Computed values

- yttrium scandium oxide YScO<sub>3</sub> [#148], temperature: 300, grain: 20: Boltzmann equation in PET-MAD, on a structure that the potential relaxed and DFT didn't mean lattice thermal conductivity in grains of 20 nm at 300 K by the Boltzmann equation in a learned potential 3.56 W/(m K)
- hafnium tin oxide HfSnO<sub>4</sub> [#65], temperature: 300, grain: 20: Boltzmann equation in PET-MAD, on a structure that the potential relaxed and DFT didn't mean lattice thermal conductivity in grains of 20 nm at 300 K by the Boltzmann equation in a learned potential 9.57 W/(m K)